Calculated properties

compound & space group & system & theory & remark & surface energy [J m-2] \\
\hline
BaSi2 & P6/mmm & (10-11) surface, 11.6 Å film & DFT-LDA & doubtful: it includes the strain energy of another functional's geometry & 0.59 \\